Calculated properties

thermal ALD of Rh on Rh(211) from Rh(CH2CHCHCH2)Cp, then O2, then H2, doses: 10 Pa for 2 s then 100 Pa for 10 s then 100 Pa for 10 s, with 5 s purges; a mean-field microkinetic model on RPBE//rev-vdW-DF2 (worse than guessing on published processes) (remark: this model missed its lab check; every site acts as a step edge in the model; the precursor already loosens a ligand as it lands; the model has no sink for the precursor's carbon, so any that stays limits growth; no sign that the precursor is stable; saturation is unsure, as dense layers rebuild the surface; the window has gaps; near this end, the outcome rests on a by-product's vapour pressure, which is very unsure); upper bound of the ALD temperature window, 50–400 °C scan 375 °C
LiF(100), ligand transfer F* + SiBr(CH3)3 → Br* + SiF(CH3)3, which hands Br to a top Li atom (originally bonded to 5 F), 1.18 nm² cell; rev-vdW-DF2//r²SCAN+rVV10 (remark: not checked against measurements; the product has a lower form); energy change of reaction, separated reactants to products after desorption 1.32 eV; product desorption energy 0.95 eV
hexagonal La2O3 with a bare (0001) surface, surface O atom (bonded to 4 La; 0.9 Å below the adsorbate-free surface's top heavy atom) beside reacted HBr (split into Br (on La) and H (on O)), coverage 0.83 per nm²; r²SCAN+rVV10 (remark: other products may be lower); smallest bonded O–La distance 2.33 Å; largest bonded O–La distance 2.57 Å
S diffusing along the Σ11 (332)[1-10] STGB of fcc Cu; r2SCAN (remark: this method missed its lab check); Em of the S–vacancy complex on Cu sites, ∥ [1-10] 0.85 eV; Em of the S–vacancy complex on Cu sites, ∥ [11-3] 1.03 eV; Em of the S interstitial/interstitialcy along [1-10] 0.63 eV; Em of the S interstitial/interstitialcy along [11-3] 1.65 eV
InGaZnO4 with an amorphous structure, O atom (bonded to 2 Ga and 2 Zn; 3.35 Å from the defect) at an O vacancy with one H 2.7 Å away (charge -1; as H on metal; the missing O was bonded to 1 In and 3 Zn; the metals nearest to the vacant site are In at 1.4 Å, Zn at 2.2 Å, Zn at 2.4 Å, Zn at 3.0 Å and In at 3.2 Å); r2SCAN (remark: such values missed their lab check; a learned potential made the glass; metals trap two of the electrons, and in HSE06 such forms are almost never as stable as charge +1; includes a lasting rearrangement of the glass; the sign means little, as η is near 1); C_Q (e²qQ/h) of ¹⁷O 4.31 MHz; asymmetry ηQ of the quadrupole coupling tensor 1
initially bare (110) surface of rutile GeO2 after exchanging 3.7 oxygen atoms per square nanometer for 2 fluorine atoms apiece, reaction O(surface) + F2(g) → 2 F(surface) + 1/2 O2(g), 1.07 nm² cell; r²SCAN+rVV10 (remark: not checked against measurements; sensitive to the slab's thickness); mean reaction energy between zero coverage and this coverage -4.60 eV
H diffusion along the coherent interface of Rh(111) with Ru(0001), matched at 1:1 surface cells, rotated by 0°, Ru strained by -0.6% and -0.6%; r2SCAN (remark: this method missed its lab check; an idealized interface); interstitial H migration energy along [-101] 0.35 eV; interstitial H migration energy along [1-21] 0.35 eV
cubic Ga7AlAs8 (space group F-43m), sulfur replacing arsenic, an ordered alloy, on the 16e site with 1 Al + 3 Ga neighbours at a mean 2.45 Å; DD-RSH-CAM (remark: this method missed its lab check); maximum stable charge state 1 e; lowest stable defect charge state 0.00 e
cubic indium phosphide (space group F-43m), Si_P at the In core of the 90° Shockley partial dislocation, Burgers vector 1/6⟨112⟩, line along ⟨110⟩, glide plane (111), core structure: glide set, with the double-period reconstruction, one defect per 16.7 Å of line; HSE06 on r²SCAN geometries (remark: not checked against measurements); thermodynamically stable defect charge state at the core, EF at 64% of the band gap above the VBM 1 e; most stable charge state in the bulk with the Fermi level 64% of the way up the gap -1 e; (0/-1) transition level above the bulk valence band maximum for the defect in bulk material 0.14 eV
reaction W(C2H5)Cl4* + H* → WCl4* + C2H6* on the W(110) surface; r²SCAN+rVV10//rev-vdW-DF2 (remark: the same calculation in rev-vdW-DF2 missed its lab check; only an estimate, as no saddle converged); activation energy relative to the separately adsorbed reactants 1.56 eV
gaseous Mg(NH2)(NHtBu), name: amido(tert-butylamido)magnesium; binary-encounter-Bethe (BEB) theory on G0W0 levels//ωB97X-D3(BJ) (remark: not checked against measurements); kiz (Maxwellian, Te = 2 eV) 8.5e-16 m³/s; kiz (Maxwellian, Te = 3 eV) 5.6e-15 m³/s; kiz (Maxwellian, Te = 5 eV) 3.2e-14 m³/s; kiz (Maxwellian, Te = 10 eV) 1.5e-13 m³/s
gas-phase reaction Lu(OMe)3 → Lu(OMe)2 + OMe; a collision-limit estimate on ωB97M-V//PBE0-D3(BJ) (remark: not checked against measurements); upper-limit estimate of log10(k∞ / s⁻¹) at T = 200 °C -30.4; upper-limit estimate of log10(k∞ / s⁻¹) at T = 300 °C -21.8; upper-limit estimate of log10(k∞ / s⁻¹) at T = 400 °C -15.8
gaseous FeI2(CO)3, name: tricarbonyldiiodoiron; G0W0@ωB97X-D3(BJ)//ωB97X-D3(BJ) (remark: not checked against measurements; a ground state's spin is unsure); binding energy of occupied level 1 counted down from the HOMO, degenerate levels counted once 8.6 eV; binding energy of occupied level 2 counted down from the HOMO, degenerate levels counted once 9.1 eV; binding energy of occupied level 3 counted down from the HOMO, degenerate levels counted once 9.2 eV; binding energy of occupied level 4 counted down from the HOMO, degenerate levels counted once 9.2 eV; binding energy of occupied level 5 counted down from the HOMO, degenerate levels counted once 9.3 eV; binding energy of occupied level 6 counted down from the HOMO, degenerate levels counted once 9.5 eV
non-crystalline In-Zn oxide of metal composition In:Zn = 1:2, In atom (bonded to 5 O; to 6 O without the defect; 2.42 Å from the defect) at an O vacancy with one H 2.4 Å away (charge -1; as H on metal; the missing O was bonded to 2 In and 2 Zn; the metals nearest to the vacant site are In at 1.8 Å, Zn at 2.2 Å, In at 2.4 Å, Zn at 2.4 Å and Zn at 3.5 Å); HSE06 on r²SCAN geometries (remark: such values missed their lab check, which had only other elements; a learned potential made the glass; it may ionize in a larger cell; metals trap two of the electrons, and in HSE06 such forms are almost never as stable as charge +1); ¹¹⁵In NQCC (C_Q) 235 MHz
a single W adatom on Nb(100); PBEsol (remark: the same calculation in r2SCAN+rVV10 missed its lab check on metal adatoms); ΔE_ads from the free atom (negative = exothermic) -8.402 eV
amorphous Ta3N5, reaction Ta-N + CH3OH → Ta-OCH3 + H-N of one molecule with one Ta-N bond, at one 2.04 Å bond picked as typical, with the attacked Ta bonded to 6 N, and the leaving N to 4 Ta at angles of 99°, 112° and 127° to the bond; r²SCAN+rVV10 (remark: this method missed its lab check on reaction energies; a learned potential made the glass; other bonds change too; the search is unsure in glasses with a metal; the molecule splits at another bond first; the attacked bond doesn't fully break); ΔG_rxn (25 °C, each gas at 1 bar) 1.71 eV; ΔG_rxn (400 °C, each gas at 1 bar) 2.50 eV; ΔG_rxn (900 °C, each gas at 1 bar) 3.50 eV
aluminum nitride (space group P6_3mc), periodically ordered alloy containing 1 C_N per 8 N lattice sites, wurtzite structure, neutral Al8N7C cell of symmetry Cm, in tension along [0001], other stresses relaxed; r2SCAN (remark: the cell distorts with no load, and only one orientation of that was followed); separation of the aluminum–nitrogen neighbours most extended by the load at 0% applied tensile strain 1.909 Å; separation of the aluminum–nitrogen neighbours most extended by the load at 1% applied tensile strain 1.917 Å; separation of the aluminum–nitrogen neighbours most extended by the load at 2.5% applied tensile strain 1.931 Å; separation of the aluminum–nitrogen neighbours most extended by the load at 3.1% applied tensile strain 1.937 Å
monoclinic ZrO2, space group P21/c, with Sr on 3.12% and Nb on 6.25% of cation sites, stress-free, one quasi-random Zr29Nb2SrO64 cell; r²SCAN+rVV10 (remark: not checked against measurements); energy relative to the polar o-phase (Pca2_1) -28.4 meV per formula unit
non-crystalline In-Ga oxide of metal composition In:Ga = 1:5, Ga atom (bonded to 5 O; 3.38 Å from the defect) at interstitial H (charge -1; as H on metal; nearest metals Ga at 1.6 Å, Ga at 2.1 Å, In at 2.9 Å, Ga at 3.0 Å and Ga at 3.0 Å); HSE06 on r²SCAN geometries (remark: such values missed their lab check; a learned potential made the glass; usually not the lowest form at this charge); gallium-71 quadrupolar coupling C_Q -22.4 MHz
nitrided SiO2 on 4H-SiC(11-20), Si atom (bonded to 1 H at 1.75 Å and 4 C at 1.90 to 1.96 Å; bonded to the added H; 5.2 Å into the 4H-SiC from the interface) at interstitial H (charge -1; 3.8 Å into the 4H-SiC from the interface) in a stack; HSE06 ΔSCF (remark: atoms' shifts narrowly missed their lab check; one small model of the interface; the frozen core made Si's shifts 12% too large in test molecules); Si 2p core-level shift relative to the mean binding energy inside defect-free 4H-SiC -0.58 eV
the reaction NH* + O* → OH* + N* on Al-terminated Ni2Al3(10-11); rev-vdW-DF2 (remark: a much lower path may exist); nitrogen-hydrogen distance in the activated complex (bond being broken) 1.31 Å; H-O bond length in the transition state (forming bond) 1.22 Å; modulus of the imaginary harmonic frequency of the transition structure on a rigid slab 1291 cm⁻¹; net QTAIM charge on the adsorbate in the transition state -3.23 e; ZPE correction to the forward barrier -0.10 eV
amorphous SiO2 film between (111)-oriented platinum electrodes, Si atom (bonded to 2 O at 1.62 to 1.63 Å and 2 Pt at 2.29 to 2.33 Å; 2.1 Å into the amorphous SiO2 from the electrode's outer plane) in a stack; PBEsol ΔSCF on r²SCAN geometries (remark: atoms' shifts narrowly missed their lab check; one small model of the interface; the stack has a lower, rebuilt form; the oxide's binding energies are probably too high); Fermi-level-referenced Si 2p binding energy (calibrated with one measured line) 100.97 eV
Nb4N3 (space group I4/mmm), Mo migration by the vacancy mechanism, on Nb's site, paired with a vacancy of Nb; HSE06 on r²SCAN geometries (remark: not checked against measurements; a hybrid on so coarse a k-mesh is unreliable in a metal; activation energies built on it missed their lab check); migration barrier within the (001) plane 3.82 eV
an O vacancy with added H near the interface of amorphous HfO2 on amorphous SiO2, 2.0 Å into the amorphous HfO2 from interface 1; TASK (remark: one site in one model; a metastable level in HSE06; the passivant doesn't stay bonded at the defect; a nearby site is lower; a lower state of another sort isn't counted; includes a wider rearrangement of the stack; the same calculation in HSE06 missed its lab check); +3/+2 trap level above the valence band edge of amorphous HfO2 3.63 eV
α-quartz silica (space group P3_221), pair made of boron replacing silicon and gallium replacing silicon, in its lowest form at each charge; DD-r²SCAN (remark: not checked against measurements); ΔV_rel (q = -1, EF = EV) -2.4 Å³; ΔV_rel (q = -1, EF = EC) -23.0 Å³
cubic cobalt disilicide (space group Fm-3m), interstitial fluorine, having pushed one Co off its site; r²SCAN + defect scattering theory (remark: not checked against measurements; less reliable, as a host atom has left its site); specific residual resistivity (dilute limit) 28.0 μΩ cm per at.%
baddeleyite-type hafnium oxide, pair made of fluorine replacing oxygen and indium replacing hafnium, charge -2, on the O site with 3 Hf at 2.04 to 2.14 Å, atom: Hf with 6 O at 2.00 to 2.33 Å and 1 F at 2.33 Å, 2.2 Å from the defect; r2SCAN; ground-state q_Bader(Hf) 2.57 e; Δq_Bader(Hf) relative to the pristine bulk -0.08 e
polar orthorhombic (Pca21) Hf0.5Zr0.5O2 with Mg on 6.25% of the cation sites and compensating vacancies on 3.12% of the O sites, clamped to the polar phase's (001) plane at +2% biaxial strain, in its own lowest orientation, one quasi-random Hf15Zr15Mg2O62 cell; r2SCAN (remark: not checked against measurements); energy relative to the polar orthorhombic Pca2_1 film -14.4 meV per formula unit
β-Ga2O3 (010), clean surface, ligand transfer O* + NbF5 → O-NbF4* + F*, which hands F to a top Ga atom (originally bonded to 3 O), 1.37 nm² cell; rev-vdW-DF2//r²SCAN+rVV10 (remark: not checked against measurements; a higher saddle may lie on the way; includes a rearrangement of the surface; the saddle may be that of another motion; the surface is metastable, as it has a lower form); activation energy of the reverse reaction 1.00 eV
amorphous In-Ga-Zn oxide (In:Ga:Zn = 10:1:1), In atom (bonded to 5 O; 3.85 Å from the defect) at interstitial H (charge -1; as H on metal; nearest metals In at 1.7 Å, In at 2.0 Å, In at 3.1 Å, In at 3.5 Å and Ga at 3.7 Å); r2SCAN (remark: such values missed their lab check, which had only other elements; a learned potential made the glass; usually not the lowest form at this charge); ¹¹⁵In NQCC (C_Q) -145 MHz; asymmetry ηQ of the quadrupole coupling tensor 0.57
gaseous Cu(nacnac)(CNMe), name: (N,N'-dimethyl-2,4-pentanediiminato)(methyl isocyanide)copper; r²SCAN-D4//ωB97X-D3(BJ) (remark: not checked against measurements; the ion is at best metastable; a dipole-bound anion wouldn't show in this basis); adiabatic electron affinity EA_ad -0.01 eV
reaction Ir(MeCp)(chd)* → Ir(MeCp)* + chd* on Ir(111) precovered with 5.6 CO per nm², 1.61 nm² cell, chd: 1,3-cyclohexadiene; harmonic transition-state theory on rev-vdW-DF2 (remark: this method missed its lab check on clean surfaces' barriers; any barrier to entering the layer is left out; DFT didn't follow the whole path; may be too fast, as any rise to the separated fragments isn't counted); log10 of the reactive sticking probability at 300 °C, assuming no blocking by the layer -4.0